First-principles data

When AlGa<sub>6</sub>N<sub>8</sub>Y (P-42m) is calculated with GFN1-xTB (tight binding), the elastic constant C44 is 37.01 GPa, the Poisson's ratio (Hill average) is 0.334, the longitudinal speed of sound in a polycrystal is 5.337 km/s, the transverse speed of sound in a polycrystal is 2.663 km/s and the elastic Debye temperature is 382.3 K. We ran r2SCAN meta-GGA on Bi<sub>3</sub>La<sub>3</sub>SeTe<sub>2</sub>Y<sub>3</sub> (Cm) (external pressure of 3 GPa) and found that its density of states within about 0.4 eV of the Fermi level is 0.442 states/eV per atom. When L12 LaPb<sub>3</sub> is calculated with DFT (PBEsol), the Poisson's ratio (Hill average) is 0.299, the longitudinal speed of sound in a polycrystal is 2.880 km/s, the transverse speed of sound in a polycrystal is 1.543 km/s and the elastic Debye temperature is 166.8 K. When RaNiBr6 (R-3m) is calculated with HSE06 hybrid DFT, the volume is 31.4 Å³/atom. When MnTe (Cmc2<sub>1</sub>) is calculated with DFT (PBEsol), the lattice constant a is 4.378 Å, the lattice constant b is 7.374 Å, the lattice constant c is 7.184 Å, the density is 5.228 g/cm³, the mean distance to the nearest neighbour is 2.654 Å and the shortest distance from Te to its first shell of neighbours is 2.654 Å. Measurements on MnTe (hexagonal, P63/mmc) find a density of 6 g/cm³ (298 K). When BeSTe<sub>2</sub>Zn<sub>2</sub> (P6<sub>3</sub>mc) ((11-20) in-plane biaxial strain of -3%) is calculated with r2SCAN meta-GGA, the energy relative to the unstrained cell is 16.44 meV/atom and the mean in-plane stress, positive in tension is -3.714 GPa. When Re3S2SeTe3 (Cm) (at 6 GPa) is calculated with r²SCAN+D3(BJ), the lowest optical phonon at the zone centre (negative if imaginary) is 64.57 cm⁻¹. When CoRe<sub>2</sub>Sn<sub>3</sub> (Cmmm) is calculated with r2SCAN meta-GGA (remark: doubtful: the cells may be in different spin or electronic states, so their differences needn't come from the stated change), the density of states within about 0.2 eV of the Fermi level is 0.705 states/eV per atom.